First-principles data

Q: What does rev-vdW-DF2 give for the elementary step CH3NC(CH2)O* + O* → CH3NC(CH)O* + OH* on Ru(10-11)?
A: The C-H bond length in the transition state (breaking bond) is 1.45 angstrom, the d(H–O) at the transition state for the incipient bond is 1.29 angstrom, the TS imaginary mode frequency with a frozen slab (absolute value) is 1487 cm^-1, the net Bader charge on the adsorbate in the activated complex is -1.39 e and the ZPE difference between transition state and initial state is -0.14 eV.